Computed values

Compound & Case & Theory & Remark & Result \\
\hline
bare TiN(100) & C atom (bonded to 2 H, C and Al, and to Ti of the surface) of intact adsorbed AlEt3, coverage 0.86 per nm² & PBEsol ΔSCF on r2SCAN+rVV10 geometries & its lab check passed, but had no case like this; the hole is probably overscreened in this small cell & C 1s core-level binding energy relative to E$_{F}$ (calibrated against one experimental peak) 284.65 eV \\
(OH + H)/Si(100)-(2×1) (one pair per dimer, all OH on one side of the row) & C atom (bonded to 3 H and C; one of 2 alike) of intact adsorbed AlMe2(OiPr), adsorbate coverage of 0.85 per nm² & HSE06 ΔSCF on r2SCAN+rVV10 geometries & its lab check passed, but had no case like this & C 1s core-electron binding energy (CEBE) from the adsorbate-free substrate's vacuum level on a scale anchored to one measured line 288.99 eV \\
bare MgO(100) & C atom (bonded to 3 H and C) of intact adsorbed acetic acid, coverage 0.71 per nm² & PBEsol ΔSCF on r2SCAN+rVV10 geometries & at best metastable, as a reacted form is lower & C 1s core-electron binding energy (CEBE) from the adsorbate-free substrate's vacuum level on a scale anchored to one measured line 290.82 eV \\
hydroxylated m-HfO$_{2}$(-111) slab with 2.3 singly coordinated and 2.3 bridge-bonded OH groups per nm² of surface & C atom (in C5H9O2; bonded to 3 H and C; one of 3 alike) of reacted tBuCOOH (split into C5H9O2 (on Hf) and H (on O)), adsorbate coverage of 0.76 per nm² & HSE06 ΔSCF on r2SCAN+rVV10 geometries & its lab check passed, but had no case like this; other products may be lower & C 1s core-electron binding energy (CEBE) from the adsorbate-free substrate's vacuum level on a scale anchored to one measured line 290.07 eV \\